Computed values

According to PBEsol on HSE06 geometries, Ta on Ga's site in zinc-blende GaAs (F-43m) (charge +1, spin 1/2, about D2d symmetry, nucleus: As with 4 Ga at 2.45 to 2.46 Å, 4.73 Å from the atom with the most spin, mean of 4 alike) has a ⁷⁵As NQCC of -3.37 MHz and a net unpaired spin inside the atomic Voronoi polyhedron of 0.005 electrons.